[r²SCAN] cobalt disilicide in Fm-3m, no. 225, Pt impurity, rich limits from the elemental reference phases or the onset of spontaneous vacancy formation, neglecting secondary compound phases (remark: this method missed its lab check; this route is in doubt): equilibrium activation energy Q for diffusion via Si vacancies in the Co-rich limit, measured from its lowest-energy site = 3.82 eV, activation energy for Si-vacancy-mediated diffusion at equilibrium under Si-rich conditions, referenced to the most stable site = 5.89 eV
[r²SCAN] titanium disilicide in Fddd, no. 70, Au impurity, rich limits from the elemental reference phases or the onset of spontaneous vacancy formation, neglecting secondary compound phases (remark: this method missed its lab check): equilibrium activation energy Q for diffusion via Si vacancies in the Ti-rich limit, measured from its lowest-energy site = 2.04 eV, activation energy for Si-vacancy-mediated diffusion at equilibrium under Si-rich conditions, referenced to the most stable site = 2.95 eV
[RPBE on r2SCAN geometries] tantalum disilicide in P6_222, no. 180, Na impurity, rich limits from the elemental reference phases or the onset of spontaneous vacancy formation, neglecting secondary compound phases (remark: the same calculation in r2SCAN missed its lab check): equilibrium activation energy Q for diffusion via Si vacancies in the Ta-rich limit, measured from its lowest-energy site = 2.01 eV, activation energy for Si-vacancy-mediated diffusion at equilibrium under Si-rich conditions, referenced to the most stable site = 3.35 eV
[r²SCAN] nickel monosilicide in Pnma, no. 62, Co impurity, rich limits from the elemental reference phases or the onset of spontaneous vacancy formation, neglecting secondary compound phases (remark: this method missed its lab check; this route is in doubt): equilibrium activation energy Q for diffusion via Si vacancies in the Ni-rich limit, measured from its lowest-energy site = 2.41 eV, activation energy for Si-vacancy-mediated diffusion at equilibrium under Si-rich conditions, referenced to the most stable site = 5.25 eV